r2SCAN predicts that a Zn atom (bonded to 5 O; 3.16 Å from the defect) at an O vacancy (charge +2; the missing O was bonded to 1 In, 1 Ga and 1 Zn; nearest metals Ga at 2.3 Å, Zn at 2.4 Å, In at 2.5 Å, Ga at 2.7 Å and Zn at 3.2 Å) in a-In–Ga–Zn–O with cation ratio In:Ga:Zn = 1:3:6 (remark: not checked against measurements; a learned potential made the glass; without the cell's charged background, about 0.2 eV higher per unit of positive charge; with the core hole its sign may differ) has an initial-state Zn 1s core-level shift (CLS) from the mean Zn binding energy in the defect-free film of -0.19 eV and an initial-state ΔBE(Zn 1s) vs. the same atom without the defect of -0.29 eV. r²SCAN+rVV10 predicts that one N2 molecule in AlN in non-crystalline form (remark: not checked against measurements; a learned potential made the glass; for the intact gas, which may also react with the glass; in some cells the gas is partly an ion, which semilocal DFT favours) has a solution energy at the most stable site (relative to the free gas, negative if bound, median of 5 cells) of 2.52 eV and a dissolution energy at the most favorable site including zero-point energy (referenced to the free gas, negative for binding, median across 5 cells) of 2.60 eV. r2SCAN gives an O atom (bonded to 1 In, 2 Ga and 1 Zn; 3.45 Å from the defect) at interstitial H (charge -1; as H on metal; nearest metals Ga at 1.6 Å, In at 2.2 Å, Ga at 3.0 Å, Zn at 3.0 Å and Ga at 3.3 Å) in a-In–Ga–Zn–O with cation ratio In:Ga:Zn = 2:3:1 (remark: such values missed their lab check; a learned potential made the glass; usually not the lowest form at this charge; includes a lasting rearrangement of the glass) a ¹⁷O quadrupolar coupling constant C_Q of 4.17 MHz and an EFG tensor asymmetry of 0.70. CCSD(T)//PBE0-D3(BJ) gives the gas-phase reaction PH2(NiPr2) → PH2(NHiPr) + propene (remark: not checked against measurements) a reaction enthalpy at 298 K of 61.7 kJ/mol. transition-state theory on optB88-vdW//r²SCAN+rVV10 gives the reaction PCl3 → PCl2(HO)* + Cl* (in which its P-Cl bond parts, with what it took from the surface in brackets) on a-Al2O3 with a surface OH coverage of 7.2 per nm² (surface cell area 1.11 nm², p = 10 Pa) (remark: r2SCAN+rVV10 missed its lab check on sticking probabilities; a product has no bond to the surface, and might desorb; includes a surface proton's move; no saddle was found; one patch of a glass that a learned potential made; the product can fall back, so it assumes a further step that takes 1 s; the slab has a lower form) a log10 of the net turnover frequency in s⁻¹ at 150 °C, neglecting competing reactions of 3.1, a log10 of the net turnover frequency in s⁻¹ at 250 °C, neglecting competing reactions of 0.1, a log10 of the net turnover frequency in s⁻¹ at 350 °C, neglecting competing reactions of -2.0 and a log10 of the net turnover frequency in s⁻¹ at 450 °C, neglecting competing reactions of -3.4. r2SCAN predicts that C at the asymmetric 61.9° grain boundary (1 -5 5)/(-7 -1 1) (Σ17) in fluorite CoSi2 (lowest-energy solute arrangement identified, 3.96 per nm²) (remark: a lower structure may exist) has a minimum C-Si internuclear distance of 1.84 Å, a mean Bader charge QB per C impurity atom of -1.55 e and an average Voronoi volume of the C solute atoms of 9.5 Å³. a collision-limit estimate on ωB97M(2)//PBE0-D3(BJ) gives the gas-phase reaction P(iPr)Cl2 → PCl2 + iPr (remark: not checked against measurements) a log10(k∞,max/s⁻¹) at 200 °C of -11.8, a log10(k∞,max/s⁻¹) at 300 °C of -6.3 and a log10(k∞,max/s⁻¹) at 400 °C of -2.4. r²SCAN+rVV10 gives HfO2, polar orthorhombic Pca21 structure, O sublattice 3.12% vacant with no charge compensation ((001) thin film biaxially strained by +2%, Hf32O62 simulation cell) a cell volume per cation of 33.87 Å³, a mean polar off-site displacement of the anion sublattice from fluorite of 0.285 Å and a mean in-plane stress (tensile positive) of 8.7 GPa. r²SCAN+rVV10 predicts that the band of the skeletal bend at Hf bonded to three N and O (mixed with the skeletal bend at N bonded to two C and Hf; torsion of CH3 bonded to N; one mode per cell) at the reacting site after the step O-H* + Hf(NEtMe)4 → O-Hf(NEtMe)3* + HNEtMe on OH-terminated amorphous SiO2 (4.1 OH nm⁻²) (cell covering 1.5 square nanometres) (remark: such values missed their lab check in r2SCAN+rVV10; one small patch, and a learned potential made the glass; the product may have lower forms; less sure, as it couples to atoms that were held) has a harm. freq. of 317 1/cm and an ω_harm (D in place of H) of 273 1/cm. ωB97M-V/SMD//B3LYP-D4 predicts that the aqueous reaction H3PO4 + SiH(SiH3)3 → P(O)(OH)2(OSiH(SiH3)2) + SiH4 (undissociated molecules at 1 mol/L in pure water, no explicit solvent) (remark: checked against only a few measurements) has a ΔrG(25 °C) of -58.4 kJ/mol and an electronic energy difference ΔEel (products minus reactants) of -62.7 kJ/mol. PBEsol + Boltzmann transport with a constant mean free path predicts that Hf5Ir3 (P63/mcm) (r2SCAN structure) (remark: not checked against measurements) has an orbital magnetoresistance with the field perpendicular to the current (three-axis average, field × mean free path = 100 T nm) of 5.6 %, an orbital magnetoresistance with the field perpendicular to the current (three-axis average, field × mean free path = 1000 T nm) of 100 %, an orbital magnetoresistance with field parallel to current (average of three axes, B times mean free path = 100 T nm) of 2.9 % and an orbital magnetoresistance with field parallel to current (average of three axes, B times mean free path = 1000 T nm) of 35 %. HSE06 gives oxygen vacancy near the a-HfO2/a-InGa3Zn2O8 interface (site with 2 Ga and 1 In neighbors in amorphous InGa3Zn2O8, 5.0 Å away from interface 2, electron chemical potential at the a-InGa3Zn2O8 VBM, with respect to O2 molecules) (remark: one site in one model; a nearby site is lower; a lower state of another sort isn't counted; includes a wider rearrangement of the stack; not converged with the cell's size; a lower structure may be missing; not checked against measurements) a formation energy of the defect with charge q = +2 of -2.43 eV. scalar-relativistic r²SCAN predicts that the isolated neutral Mo–Xe diatomic system (lowest state found, referenced to the free atoms) (remark: not checked against measurements) has an energy relative to the separated atoms at R = 1.4 Å of 60.37 eV, an energy relative to the separated atoms at R = 1.5 Å of 41.16 eV, an energy relative to the separated atoms at R = 1.6 Å of 28.21 eV, an energy relative to the separated atoms at R = 1.8 Å of 13.46 eV, an energy relative to the separated atoms at R = 2 Å of 6.640 eV and an energy relative to the separated atoms at R = 2.2 Å of 3.471 eV. r²SCAN + SOC predicts that bcc niobium metal (remark: not checked against measurements) has a ballistic conductance per unit area across the (001) plane of 1.93 ×10¹⁵ S/m², a ballistic conductance per unit area across the (110) plane of 1.87 ×10¹⁵ S/m², a ballistic conductance per unit area across the (111) plane of 1.87 ×10¹⁵ S/m² and a ballistic conductance per area, mean over all planes of 1.89 ×10¹⁵ S/m². scalar-relativistic Hartree-Fock predicts that an isolated pair of neutral Cd and Lu atoms (lowest electronic state found, relative to the separate atoms) (remark: not checked against measurements) has an energy relative to the separated atoms at R = 0.4 Å of 7662.7 eV, an energy relative to the separated atoms at R = 0.45 Å of 5292.5 eV, an energy relative to the separated atoms at R = 0.5 Å of 3721.2 eV, an energy relative to the separated atoms at R = 0.6 Å of 1992.5 eV, an energy relative to the separated atoms at R = 0.7 Å of 1137.8 eV and an energy relative to the separated atoms at R = 0.8 Å of 666.2 eV. optB88-vdW//rev-vdW-DF2 gives the reaction RuCl2(CO)2* → RuCl2(CO)* + CO* on Al-terminated RuAl(100) (remark: the same calculation in rev-vdW-DF2 missed its lab check) an activation energy (Ea) relative to the adsorbed reactant state of 1.25 eV. DD-PBE0 on HSE06 geometries gives Nb(i) in diamond cubic silicon (Fd-3m, no. 227) (charge +2, spin 3/2, about Td symmetry, nucleus: Si with 4 Si at 2.34 to 2.44 Å and 1 Nb at 2.49 Å, 2.49 Å from the atom with the most spin, mean of 4 alike) (remark: sensitive to the k-mesh) a net unpaired spin inside the atomic Voronoi polyhedron of 0.073 electrons. r2SCAN predicts that Ge- and Ti-codoped o-ZrO2 (Pca2₁), Ge at 3.12% and Ti at 3.12% of the cation sublattice (σ = 0, single SQS configuration, Zr30GeTiO64) (remark: not checked against measurements) has an arithmetic mean of the Voigt and Reuss bulk moduli of 179 GPa and a Hill-averaged shear modulus of 93 GPa. LAK + Boltzmann transport predicts that (110) surface of CsCl-type IrAl after random deposition of 7.9 F atoms per nm² and annealing (mean value from 2 model surfaces, 101 Å² per periodic surface cell) (remark: the same calculation in r2SCAN missed its lab check on pure metals; a wider cell would probably scatter more) has a diffuse scattering fraction 1 - p (0 for specular scattering) of 0.468, a (ρ_film − ρ0)·t/2 for a thick film with two identical surfaces, averaged over current directions of 22.82 μΩ cm nm, a one surface's contribution to (ρ − ρ0)d in a thick film with current along [001] of 14.86 μΩ cm nm and a one surface's contribution to (ρ − ρ0)d in a thick film with current along [1-10] of 31.04 μΩ cm nm. RPBE-D3//r²SCAN+rVV10 gives CoCp(CO)2 adsorbed on bare monoclinic ZrO2(-111) (coverage 0.75 per nm², intact) (remark: not checked against measurements) an adsorption energy (negative if bound) of -0.65 eV. HSE06 on r²SCAN geometries predicts that an O atom (bonded to 1 Ga and 2 Zn; 2.89 Å from the defect) at interstitial H (charge +1; as a hydroxyl; nearest metals Ga at 2.5 Å, Zn at 2.7 Å, Zn at 2.7 Å, In at 2.8 Å and Zn at 2.8 Å) in melt-quenched amorphous InGaZnO4 (quench rate 3 K/ps) (remark: such values missed their lab check; a learned potential made the glass) has a ¹⁷O quadrupolar coupling constant C_Q of 5.91 MHz. PBE0-D3(BJ)//ωB97X-D3(BJ) gives the gas-phase dissociative ionization e⁻ + WF5(NEtMe) → WF4(NEtMe)⁺ + F + 2 e⁻ (remark: not checked against measurements) an Eth (thermochemical, 0 K) of 12.00 eV. r²SCAN+rVV10 + harmonic transition-state theory on rescaled r²SCAN geometries and vibrations predicts that C(i) migration in CoSi (cobalt monosilicide) (P213, no. 198) (P_CH4 = P_H2 = 1 bar, hypothetical dilute solution with compound formation suppressed) (remark: not checked against measurements) has a common logarithm of the permeability coefficient in atoms per metre per second at 100 °C of -52.2, a common logarithm of the permeability coefficient in atoms per metre per second at 400 °C of -16.6 and a common logarithm of the permeability coefficient in atoms per metre per second at 800 °C of 0.1. PBEsol + Landauer transport predicts that the D513 Ni2Al3(11-20) / 7.4 O atoms per nm² / D513 Ni2Al3(11-20) junction (listed from the bottom up, close-packed rows parallel) (remark: the same calculation in r2SCAN missed its lab check on sharp joins of pure metals; an idealized interface; a lower structure may exist) has a RA of 2.75 fΩ m², a mean electron reflection probability of 61.9 % and a ballistic Landauer conductance per unit area of 0.2255 ×10¹⁵ S/m². B3LYP-D4/C-PCM with no outer waters gives the aqueous [Co(C3H6NO3)(H2O)4]⁺ ion (octahedral, quartet, ligand bound by 1 amine N and 1 carboxyl O, protonated at alcohol O; ligand, in any protonation state: L-serinate) a highest normal-mode frequency (harmonic) of 3829 1/cm. harmonic transition-state theory on rev-vdW-DF2 gives dissociation of adsorbed CH3F into CH3* and F* on Si-terminated NiSi2(111) (remark: this method missed its lab check on barriers; a structure isn't fully relaxed) a log10 of the forward rate constant in s⁻¹ at 200 °C of 5.9, a log10 of the forward rate constant in s⁻¹ at 300 °C of 7.0, a log10 of the forward rate constant in s⁻¹ at 400 °C of 7.8, a log10(k_rev/s⁻¹) at 300 °C, per site at unit coverages of -15.0 and a log10 of the reactive sticking probability at 300 °C of -5.5. r2SCAN gives a Ga atom (bonded to 4 O at 1.83 to 1.85 Å) in amorphous In-Ga oxide (In:Ga = 2:1) (defect-free, quenched sample 1) (remark: such values missed their lab check; a learned potential made the glass) a ⁷¹Ga QCC (C_Q) of -9.3 MHz and an EFG tensor asymmetry of 0.79. HISS gives F interstitial in amorphous In-Zn-O (In:Zn = 1:2) (fluoride site in the -1 state, F bound to 2 In (2.16, 2.23 Å), EF at the CB edge, ref. ½F2) (remark: a learned potential made the glass; not checked against measurements; one site in one model) a formation energy at charge -1 of -3.77 eV. HSE06 on r²SCAN geometries predicts that a Ga atom (with a share of the trapped electrons; neighbours O at 1.87, 1.88 and 1.89 Å; nearest metal Ga at 2.55 Å; 1.83 Å from the defect) at an O vacancy (charge 0; the missing O was bonded to 2 Ga and 1 Zn; nearest metals Ga at 1.5 Å, Ga at 1.8 Å, Ga at 3.2 Å, Zn at 3.3 Å and Zn at 3.4 Å) in a-In–Ga–Zn–O with cation ratio In:Ga:Zn = 1:1:2 (remark: such values missed their lab check; a learned potential made the glass; includes a lasting rearrangement of the glass) has a ⁷¹Ga QCC (C_Q) of 12.8 MHz and an EFG tensor asymmetry of 0.38. transition-state theory on rev-vdW-DF2//r²SCAN+rVV10 gives the reaction C6H13S* + H2O → HexSH + OH* at a full inhibitor layer of hexanethiol (bound by HexSH → C6H13S* + ½ H2; 5.7 per nm²) on bare Ru(0001) (1.57 nm² cell, gas at 10 Pa) (remark: r2SCAN+rVV10 missed its lab check on layers' densities and losses) an Arrhenius desorption energy E_des of the gaseous product, T = 250 °C of 1.52 eV and a lg(k_des/s⁻¹) for gaseous product desorption, T = 250 °C of 4.6. HSE06 predicts that Al7Ca3Cu2 (R-3m, no. 166) (crystal structure from r2SCAN) has a ⟨vF⟩ of 8.19 ×10⁵ m/s. r2SCAN predicts that an O atom (bonded to 2 Ga and 1 Zn; 2.48 Å from the defect) at an O vacancy (charge +2; the missing O was bonded to 3 Ga; nearest metals Ga at 2.0 Å, Ga at 2.1 Å, Ga at 2.2 Å, Zn at 2.7 Å and Zn at 3.1 Å) in a-In–Ga–Zn–O with cation ratio In:Ga:Zn = 1:2:1 (remark: not checked against measurements; a learned potential made the glass; without the cell's charged background, about 0.2 eV higher per unit of positive charge; with the core hole its sign may differ) has an initial-state O 1s core-level shift (CLS) from the mean O binding energy in the defect-free film of 0.23 eV and an initial-state ΔBE(O 1s) vs. the same atom without the defect of 0.12 eV.